Calculated properties

At the DFT (r2SCAN) level, LaTaN$_{2}$O in Fmmm, #69 shows an average electron effective mass of 0.38 m₀.

At the r²SCAN+D3(BJ)-ATM level, indium oxychloride in Fddd, #70 (remark: doubtful: the gap is so narrow that the bands may be inverted) shows an average electron effective mass of 0.13 m₀.

According to DFT (r2SCAN), ordered Sn$_{0.6}$Si$_{0.4}$ in Cm, #8 (remark: doubtful) has an average electron effective mass of 0.14 m₀.

According to LAK, ZrSiC$_{2}$ in P6$_{3}$mc, #186 has an average electron effective mass of 0.27 m₀.

At the DFT (r2SCAN) level, ordered In$_{0.2}$Ga$_{0.8}$P in I-4, #82 (remark: doubtful) shows an average electron effective mass of 0.33 m₀.

At the DFT (LDA) level, Ge2Sc2Se5 in P-3m1 shows an average electron effective mass of 0.22 m₀.

According to PBE+D3(BJ), WMo3S6Se2 in Pm (+0.5% uniaxial strain along [010]) (remark: doubtful) has an average electron effective mass of 0.68 m₀.

At the DFT-PBEsol level, YScAl$_{2}$N$_{4}$ in P4/mmm, #123 shows an average electron effective mass of 0.26 m₀.

According to DFT-PBE, rock-salt potassium fluoride (under 8 GPa) has an average electron effective mass of 0.53 m₀.

At the WC level, HfZr2TiO8 in I-4 (remark: doubtful) shows an average electron effective mass of 2.75 m₀.

At the WC level, Li$_{4}$AsH in I4$_{1}$/a, #88 shows an average electron effective mass of 0.30 m₀.

At the rev-vdW-DF2 level, MgZnSc4O8 in F-43m (-2.4% uniaxial strain along [001]) shows an average electron effective mass of 0.57 m₀.

According to DFT-PBEsol, MgHgSeTe in Pmm2 has an average electron effective mass of 0.06 m₀.

At the AM05 level, ordered Hf$_{0.5}$Zr$_{0.5}$GeO$_{4}$ in C2/m, #12 ([010] axis strained uniaxially by +1.5%) shows an average electron effective mass of 0.32 m₀.

According to rev-vdW-DF2, GeBi$_{4}$Te$_{7}$ in P-3m1, #164 (+3% biaxial strain in (0001), no Poisson relaxation) has an average electron effective mass of 0.12 m₀. As measured, GeBi4Te7 (P-3m1) has an electron mass of 0.27 m_e (298 K, conductivity mass, strongly degenerate n-type, plasma-edge reflectivity).

At the LAK level, Zn2SSe in P3m1 (+1.6% biaxial strain in the (0001) plane, other dimensions held) shows an average electron effective mass of 0.19 m₀.